Relaxed structures from a DFT study of Li on Zn's site at the Zn core of the 30° Shockley partial in ZnS (F-43m)

They can include metastable forms and reference structures, such as a clean host or a free molecule. Learned potentials proposed many of the starting structures, and made any amorphous part.

The defect in the dipole's cell (LiS288Zn287, charge -1), relaxed in r2SCAN:
576
Lattice="20.4859 -18.6917 0.9476 19.2474 18.6917 -1.1336 0 0 15.2456" pbc="T T T"
Zn 12.666 9.677 -0.457
Zn 25.904 9.763 -0.529
S 12.689 12.032 -0.458
S 25.896 12.074 -0.49
S 21.556 5.833 -0.359
Zn 17.109 6.579 -0.358
Zn 23.74 6.633 -0.419
S 17.1 8.921 -0.396
S 23.714 8.955 -0.442
Zn 19.301 9.708 -0.392
S 19.314 12.044 -0.376
Zn 14.904 12.801 -0.388
Zn 21.518 12.844 -0.404
Zn 21.621 3.503 -0.268
S 21.551 15.174 -0.34
Zn 17.173 15.935 -0.303
S 24.029 -0.397 -0.067
Zn 19.612 0.386 -0.084
Zn 12.994 0.327 -0.019
Zn 26.192 0.42 -0.015
S 22.006 -3.5 0.094
Zn 17.561 -2.726 0.094
Zn 24.203 -2.73 0.125
S 15.392 -3.517 0.168
S 28.762 -3.438 0.235
Zn 28.739 -5.806 0.314
S 13.266 -6.653 0.355
Zn 11.036 -2.732 0.388
Zn 31.021 -2.721 0.538
Zn 8.856 -5.839 0.552
S 8.84 -3.542 0.637
S 35.438 -3.547 0.626
Zn 4.516 -2.707 0.741
S 4.583 -0.374 0.848
S 31.224 -0.416 0.763
S 37.778 -0.415 0.755
Zn 35.603 0.373 0.799
Zn 2.422 0.41 0.913
Zn 9.138 0.307 0.962
S 35.749 2.706 0.979
Zn 4.835 3.516 1.093
Zn 31.412 3.588 1.118
S 9.327 2.675 1.222
S 31.454 5.898 1.181
Li 29.261 0.592 1.292
S 29.251 2.862 1.348
Zn 7.122 6.593 1.255
S 11.561 5.761 1.418
Zn 27.028 6.685 1.356
S 27.011 8.993 1.367
Zn 24.812 12.869 1.427
Zn 11.575 3.372 1.467
S 24.855 5.854 1.482
Zn 13.766 6.544 1.499
Zn 20.435 6.606 1.544
S 13.776 8.902 1.457
S 20.413 8.938 1.512
Zn 15.982 9.682 1.507
Zn 22.609 9.736 1.469
S 16.006 12.028 1.518
S 22.61 12.062 1.494
Zn 18.215 12.816 1.534
S 16.121 2.707 1.612
S 22.739 2.718 1.644
Zn 18.306 3.485 1.64
Zn 24.902 3.531 1.563
S 18.243 5.822 1.554
S 18.26 15.154 1.596
Zn 20.473 15.96 1.575
S 20.73 -0.399 1.835
Zn 16.316 0.373 1.823
Zn 22.9 0.39 1.819
S 14.17 -0.412 1.89
S 27.304 -0.386 1.879
S 23.085 -15.944 2.024
S 18.688 -3.506 2.007
S 25.345 -3.506 2.042
Zn 20.872 -2.729 1.988
Zn 18.703 -15.178 2.056
S 18.764 -12.845 2.126
S 25.375 -12.829 2.118
Zn 20.97 -12.056 2.1
S 20.986 -9.719 2.12
Zn 23.192 -8.946 2.127
S 16.557 -6.617 2.147
S 23.182 -6.607 2.093
Zn 18.744 -5.833 2.09
Zn 25.388 -5.845 2.13
Zn 14.261 -2.73 2.07
Zn 27.541 -2.69 2.078
Zn 14.407 -12.044 2.21
S 14.395 -9.732 2.248
S 27.622 -9.737 2.195
Zn 16.585 -8.938 2.165
S 29.848 -6.613 2.235
Zn 29.837 -8.979 2.286
Zn 12.159 -5.87 2.269
S 12.126 -3.583 2.258
Zn 9.97 -8.937 2.391
S 9.954 -6.633 2.441
Zn 32.071 -5.881 2.391
S 32.113 -3.533 2.453
Zn 34.342 -2.765 2.535
S 5.58 -3.506 2.633
Zn 7.796 -2.695 2.564
S 7.836 -0.388 2.748
S 34.486 -0.423 2.695
Zn 32.322 0.4 2.657
Zn 38.878 0.391 2.67
S 1.318 -0.392 2.811
Zn 5.707 0.407 2.759
Zn 34.68 3.511 2.891
S 5.931 2.747 3
S 32.484 2.719 2.99
Zn 8.203 3.436 3.112
Zn 30.342 6.669 3.094
Zn 28.142 3.628 3.208
S 8.221 5.808 3.169
S 28.135 5.93 3.256
Zn 10.447 6.546 3.307
S 10.454 8.917 3.257
Zn 25.905 9.763 3.283
S 25.896 12.074 3.322
S 12.766 2.668 3.415
S 14.911 5.802 3.416
Zn 23.74 6.633 3.388
S 17.1 8.921 3.416
S 23.714 8.956 3.37
Zn 12.667 9.677 3.355
Zn 19.302 9.708 3.419
S 12.691 12.032 3.354
S 19.314 12.044 3.435
Zn 14.906 12.799 3.423
Zn 21.519 12.843 3.407
S 26.011 2.747 3.478
Zn 14.955 3.452 3.497
Zn 21.62 3.503 3.54
S 21.556 5.833 3.453
Zn 17.11 6.579 3.453
S 21.552 15.174 3.471
Zn 17.175 15.936 3.508
S 19.443 2.715 3.56
S 10.934 -0.541 3.7
S 17.447 -0.4 3.745
Zn 19.612 0.386 3.728
Zn 26.138 0.421 3.678
S 23.996 -0.402 3.757
Zn 12.994 0.327 3.792
Zn 21.997 -15.169 3.934
S 22.003 -3.504 3.907
Zn 17.561 -2.727 3.905
Zn 24.199 -2.735 3.922
S 19.782 -15.965 3.956
S 22.063 -12.83 4.003
Zn 17.678 -12.057 4.038
Zn 24.281 -12.056 4.023
S 24.304 -9.71 4.037
Zn 19.881 -8.943 4.027
S 19.861 -6.612 3.999
S 26.525 -6.596 4.048
Zn 22.058 -5.838 3.991
S 15.391 -3.517 3.98
S 28.742 -3.443 4.027
S 15.48 -12.855 4.104
S 17.683 -9.729 4.066
Zn 26.52 -8.952 4.092
Zn 15.44 -5.834 4.056
Zn 28.735 -5.816 4.118
Zn 13.285 -8.959 4.162
S 13.265 -6.654 4.167
Zn 11.036 -2.732 4.2
S 11.079 -9.714 4.283
Zn 30.979 -2.768 4.343
Zn 8.857 -5.839 4.363
S 8.84 -3.542 4.449
S 35.441 -3.547 4.437
Zn 4.517 -2.707 4.552
S 31.179 -0.398 4.6
S 37.772 -0.414 4.567
Zn 35.599 0.381 4.603
S 4.584 -0.374 4.659
Zn 2.423 0.41 4.724
Zn 9.139 0.308 4.773
S 35.746 2.71 4.79
Zn 4.835 3.516 4.905
Zn 31.461 3.582 4.903
S 9.327 2.676 5.033
S 31.444 5.885 4.987
Zn 29.238 0.623 5.079
S 29.246 2.869 5.147
Zn 7.123 6.594 5.067
S 11.562 5.761 5.23
Zn 27.022 6.687 5.164
S 27.01 8.994 5.181
Zn 24.812 12.869 5.239
Zn 11.575 3.372 5.278
S 24.851 5.859 5.296
Zn 13.766 6.544 5.31
S 13.776 8.902 5.268
S 20.413 8.938 5.324
Zn 15.983 9.681 5.318
Zn 22.609 9.736 5.281
S 16.007 12.027 5.329
S 22.61 12.062 5.305
Zn 18.216 12.816 5.344
S 16.121 2.707 5.424
Zn 24.895 3.539 5.362
S 18.243 5.822 5.366
Zn 20.435 6.606 5.355
S 18.262 15.154 5.407
Zn 20.475 15.96 5.386
S 22.736 2.722 5.459
Zn 18.305 3.485 5.452
Zn 16.316 0.373 5.635
Zn 22.889 0.397 5.641
S 14.17 -0.412 5.702
S 20.726 -0.399 5.654
S 27.317 -0.383 5.65
S 23.085 -15.944 5.836
S 18.687 -3.507 5.819
Zn 20.871 -2.729 5.8
Zn 18.703 -15.176 5.867
S 18.764 -12.844 5.938
S 25.376 -12.828 5.93
Zn 20.97 -12.054 5.912
S 20.988 -9.717 5.932
Zn 23.194 -8.942 5.938
S 23.186 -6.6 5.904
Zn 18.743 -5.834 5.902
Zn 25.392 -5.837 5.94
S 25.356 -3.487 5.852
Zn 14.261 -2.73 5.882
Zn 27.568 -2.739 5.894
Zn 14.403 -12.049 6.016
S 27.623 -9.736 6.007
Zn 16.582 -8.941 5.976
S 16.556 -6.62 5.959
S 29.847 -6.61 6.044
S 14.391 -9.738 6.058
Zn 29.837 -8.979 6.096
Zn 12.159 -5.871 6.08
S 12.126 -3.583 6.069
Zn 9.97 -8.937 6.2
Zn 32.071 -5.88 6.199
S 9.954 -6.633 6.252
S 32.107 -3.521 6.256
Zn 34.346 -2.772 6.342
S 5.58 -3.506 6.444
Zn 7.796 -2.695 6.375
S 34.48 -0.425 6.502
Zn 32.341 0.423 6.522
Zn 38.878 0.392 6.479
S 1.318 -0.392 6.621
S 7.837 -0.388 6.559
Zn 5.707 0.407 6.57
Zn 34.689 3.517 6.703
S 5.932 2.747 6.811
S 32.478 2.732 6.806
Zn 8.203 3.437 6.924
Zn 30.349 6.67 6.907
S 8.221 5.809 6.98
Zn 28.123 3.629 7.064
S 28.141 5.921 7.06
Zn 10.447 6.546 7.118
S 10.454 8.919 7.069
Zn 25.903 9.765 7.096
S 25.896 12.075 7.134
S 12.766 2.668 7.227
S 14.911 5.802 7.227
Zn 23.736 6.636 7.203
S 17.1 8.921 7.227
S 23.713 8.957 7.183
Zn 12.667 9.679 7.165
Zn 19.302 9.708 7.23
S 12.689 12.036 7.163
S 19.315 12.044 7.246
Zn 14.907 12.799 7.234
Zn 21.519 12.844 7.218
S 26.007 2.747 7.285
Zn 14.955 3.452 7.308
S 21.553 5.835 7.266
Zn 17.109 6.579 7.264
S 21.552 15.174 7.282
Zn 17.176 15.936 7.318
S 19.442 2.716 7.373
Zn 21.617 3.507 7.354
S 10.934 -0.541 7.512
Zn 19.609 0.388 7.544
Zn 26.16 0.441 7.522
S 17.445 -0.4 7.558
S 24.026 -0.399 7.56
Zn 12.994 0.327 7.604
Zn 21.997 -15.167 7.744
S 22.008 -3.5 7.718
Zn 17.56 -2.727 7.718
Zn 24.204 -2.737 7.739
S 19.781 -15.964 7.766
S 22.063 -12.828 7.814
Zn 17.678 -12.055 7.849
Zn 24.281 -12.055 7.834
S 24.304 -9.708 7.848
Zn 19.881 -8.942 7.838
S 19.864 -6.609 7.81
Zn 22.06 -5.836 7.803
S 15.391 -3.518 7.792
S 28.748 -3.443 7.847
S 15.477 -12.852 7.915
S 17.683 -9.728 7.877
Zn 26.521 -8.951 7.903
S 26.525 -6.592 7.86
Zn 15.439 -5.834 7.867
Zn 28.738 -5.825 7.933
Zn 13.286 -8.959 7.973
S 13.265 -6.655 7.978
Zn 11.036 -2.732 8.011
S 11.079 -9.717 8.092
Zn 8.856 -5.839 8.175
S 35.44 -3.546 8.246
Zn 30.989 -2.774 8.161
S 8.84 -3.542 8.26
Zn 4.517 -2.707 8.363
S 31.182 -0.4 8.423
S 37.771 -0.413 8.376
Zn 35.599 0.381 8.416
S 4.585 -0.374 8.47
Zn 2.425 0.411 8.533
Zn 9.139 0.308 8.585
S 35.745 2.711 8.601
Zn 4.836 3.517 8.716
Zn 31.466 3.595 8.731
S 9.327 2.676 8.844
S 31.445 5.892 8.802
Zn 29.255 0.624 8.94
Zn 7.123 6.594 8.878
S 29.251 2.87 8.97
S 11.562 5.761 9.041
Zn 27.025 6.683 8.978
S 27.012 8.989 8.99
Zn 11.575 3.373 9.09
S 24.853 5.857 9.106
Zn 13.766 6.544 9.121
S 13.776 8.903 9.078
S 20.412 8.94 9.136
Zn 15.983 9.681 9.129
Zn 22.607 9.737 9.093
S 16.007 12.027 9.14
S 22.61 12.063 9.117
Zn 24.811 12.87 9.05
S 16.12 2.707 9.236
Zn 24.894 3.54 9.188
S 18.241 5.823 9.177
Zn 20.432 6.608 9.168
Zn 18.216 12.816 9.156
S 18.262 15.154 9.217
Zn 20.475 15.96 9.197
S 22.738 2.72 9.268
Zn 18.304 3.486 9.264
Zn 16.314 0.373 9.448
S 14.169 -0.412 9.514
S 20.737 -0.397 9.462
S 27.325 -0.383 9.466
Zn 22.904 0.395 9.45
S 23.086 -15.943 9.646
S 18.691 -3.505 9.63
Zn 20.874 -2.728 9.613
Zn 18.704 -15.175 9.678
S 18.763 -12.843 9.749
S 25.376 -12.827 9.741
Zn 20.97 -12.053 9.723
S 20.988 -9.716 9.743
S 23.188 -6.599 9.716
Zn 18.745 -5.833 9.714
S 25.359 -3.487 9.667
Zn 14.261 -2.73 9.693
Zn 27.57 -2.747 9.72
Zn 14.407 -12.045 9.832
S 27.623 -9.735 9.818
Zn 16.583 -8.939 9.788
Zn 23.194 -8.941 9.751
S 16.557 -6.618 9.77
Zn 25.394 -5.839 9.755
S 14.391 -9.735 9.87
Zn 29.838 -8.98 9.909
S 29.848 -6.61 9.858
Zn 12.159 -5.871 9.891
S 12.125 -3.584 9.881
Zn 9.971 -8.938 10.013
Zn 32.074 -5.882 10.013
S 9.954 -6.635 10.063
S 32.111 -3.522 10.07
Zn 34.349 -2.772 10.156
Zn 7.795 -2.694 10.186
S 5.579 -3.505 10.256
S 34.485 -0.424 10.312
Zn 38.883 0.394 10.286
S 1.321 -0.392 10.43
S 7.836 -0.388 10.37
Zn 5.706 0.407 10.381
Zn 32.349 0.425 10.359
Zn 34.692 3.52 10.519
S 5.931 2.747 10.623
S 32.481 2.736 10.623
Zn 8.203 3.437 10.735
Zn 30.349 6.671 10.729
S 8.221 5.808 10.791
Zn 28.126 3.629 10.904
S 28.141 5.921 10.872
Zn 10.447 6.546 10.929
S 10.454 8.918 10.881
Zn 25.903 9.765 10.905
S 25.896 12.075 10.944
S 12.766 2.668 11.038
S 14.91 5.803 11.039
Zn 23.736 6.634 11.016
S 17.099 8.922 11.039
S 23.713 8.956 10.993
Zn 12.667 9.676 10.976
Zn 19.301 9.709 11.043
S 12.691 12.032 10.974
Zn 14.907 12.798 11.045
Zn 21.518 12.845 11.03
S 26.009 2.743 11.099
Zn 14.954 3.453 11.12
S 21.554 5.834 11.075
Zn 17.109 6.58 11.076
S 19.313 12.045 11.059
S 21.551 15.175 11.094
Zn 17.178 15.936 11.129
S 19.443 2.716 11.182
Zn 21.619 3.506 11.167
S 10.934 -0.541 11.323
S 17.448 -0.399 11.368
S 24.031 -0.399 11.371
Zn 12.993 0.328 11.415
Zn 19.613 0.387 11.353
Zn 26.168 0.438 11.362
S 22.011 -3.498 11.53
Zn 17.561 -2.726 11.528
S 19.782 -15.962 11.576
Zn 21.998 -15.167 11.555
S 22.064 -12.828 11.625
Zn 24.281 -12.055 11.646
S 19.865 -6.608 11.622
Zn 22.062 -5.835 11.616
S 15.392 -3.517 11.603
Zn 24.208 -2.736 11.56
S 15.478 -12.85 11.728
Zn 17.679 -12.054 11.662
S 17.684 -9.726 11.689
S 24.304 -9.708 11.66
Zn 26.521 -8.951 11.716
Zn 19.882 -8.941 11.65
S 26.526 -6.592 11.673
Zn 15.44 -5.834 11.679
Zn 28.74 -5.823 11.749
S 28.751 -3.443 11.663
Zn 13.286 -8.958 11.787
S 13.265 -6.654 11.79
Zn 11.035 -2.732 11.823
S 11.079 -9.716 11.905
Zn 8.856 -5.839 11.986
Zn 30.993 -2.768 11.979
S 8.84 -3.542 12.071
S 35.444 -3.548 12.056
Zn 4.516 -2.707 12.175
S 31.189 -0.401 12.237
S 37.784 -0.414 12.182
Zn 35.617 0.385 12.223
S 4.583 -0.374 12.282
Zn 2.422 0.411 12.346
Zn 9.138 0.307 12.397
S 35.75 2.714 12.412
Zn 4.835 3.516 12.527
Zn 31.467 3.588 12.561
S 31.445 5.89 12.618
S 9.327 2.675 12.656
Zn 7.123 6.593 12.689
Zn 29.271 0.626 12.795
S 29.253 2.873 12.795
Zn 27.021 6.687 12.79
S 27.01 8.993 12.798
Zn 11.575 3.372 12.901
S 11.561 5.761 12.853
S 24.852 5.853 12.916
Zn 13.766 6.544 12.933
S 13.776 8.903 12.89
S 20.412 8.939 12.947
Zn 15.982 9.682 12.941
Zn 22.608 9.736 12.905
S 22.61 12.062 12.928
Zn 24.812 12.869 12.861
S 16.121 2.707 13.047
Zn 24.9 3.532 13.013
S 18.242 5.822 12.988
Zn 20.434 6.606 12.98
S 16.006 12.028 12.953
Zn 18.215 12.817 12.968
S 18.26 15.155 13.03
Zn 20.473 15.96 13.01
S 22.738 2.719 13.078
Zn 18.305 3.485 13.075
S 14.169 -0.412 13.324
S 20.736 -0.397 13.27
S 27.33 -0.379 13.291
Zn 16.315 0.373 13.258
Zn 22.906 0.394 13.265
S 18.689 -3.505 13.441
Zn 20.873 -2.728 13.424
S 23.085 -15.944 13.457
Zn 18.706 -15.174 13.49
Zn 20.972 -12.052 13.534
S 23.189 -6.598 13.528
Zn 18.745 -5.833 13.525
S 25.364 -3.484 13.482
Zn 14.261 -2.73 13.505
Zn 27.58 -2.74 13.547
S 18.766 -12.842 13.56
S 25.376 -12.828 13.552
Zn 14.405 -12.046 13.648
S 20.989 -9.715 13.554
S 27.623 -9.737 13.629
Zn 16.583 -8.939 13.6
Zn 23.195 -8.94 13.563
S 16.557 -6.618 13.582
Zn 25.395 -5.834 13.57
S 14.392 -9.735 13.683
Zn 29.837 -8.979 13.721
S 29.848 -6.611 13.672
Zn 12.159 -5.87 13.703
S 12.126 -3.583 13.692
Zn 9.97 -8.936 13.826
Zn 32.073 -5.883 13.823
S 9.954 -6.633 13.874
S 32.117 -3.534 13.877
Zn 34.348 -2.769 13.965
Zn 7.795 -2.695 13.998
S 5.579 -3.506 14.067
S 34.519 -0.427 14.109
Zn 38.879 0.391 14.103
S 1.319 -0.392 14.244
S 7.835 -0.388 14.182
Zn 5.706 0.407 14.193
Zn 32.376 0.404 14.201
Zn 34.684 3.516 14.332
S 5.931 2.747 14.434
S 32.488 2.731 14.442
Zn 8.202 3.436 14.546
Zn 30.344 6.671 14.544
S 8.221 5.808 14.603
S 28.135 5.933 14.677
Zn 10.447 6.545 14.741
S 10.454 8.917 14.692
S 12.766 2.668 14.849
Zn 28.14 3.635 14.759
S 26.012 2.735 14.91
Zn 14.955 3.452 14.931
S 14.91 5.802 14.85
S 19.443 2.715 14.993
S 10.934 -0.541 15.134
S 17.447 -0.4 15.178
S 19.782 -15.964 15.389
Zn 21.997 -15.168 15.367
S 22.064 -12.829 15.437
S 19.863 -6.61 15.432
Zn 22.06 -5.836 15.427
S 15.483 -12.851 15.539
Zn 17.68 -12.055 15.474
Zn 24.281 -12.056 15.457
S 17.684 -9.727 15.5
S 24.305 -9.71 15.471
Zn 26.522 -8.95 15.526
Zn 19.882 -8.941 15.461
S 26.529 -6.594 15.483
Zn 15.44 -5.833 15.49
Zn 13.286 -8.958 15.599
S 11.08 -9.712 15.716
